Task: estimate the DFT (r2SCAN) result for CaRh2P2 (#139).
Answer: resistivity at 300 K of a square wire 8 nm wide in r2SCAN 54.0 μΩ cm

Q: What does r2SCAN+rVV10 give for sodium cyanide (NaCN) (#44)?
A: The volume is 15.5 Å³/atom.

Q: What does r2SCAN+rVV10 give for Na5I3Br2 (#71)?
A: The energy of formation is -1.59 eV/atom.

Task: estimate the DFT (PBEsol) result for RhVSe4 (#111).
Answer: density 5.12 g/cm³ and states at Fermi level 0.68 per eV per atom

Q: What does r2SCAN+rVV10 give for Li4SeBr2 (#160)?
A: The energy of formation is -1.54 eV/atom.

Task: estimate the DFT (r2SCAN) result for Ca2ScTaO6 (P21/c).
Answer: bulk modulus 169 GPa

Task: estimate the DFT (r2SCAN) result for ScTiAlB2 (#38).
Answer: energy of formation -0.75 eV/atom

Task: estimate the phonons alone in PBEsol, at 300 K result for MgZr3N (#221).
Answer: mean free path of electrons at 300 K 6.1 nm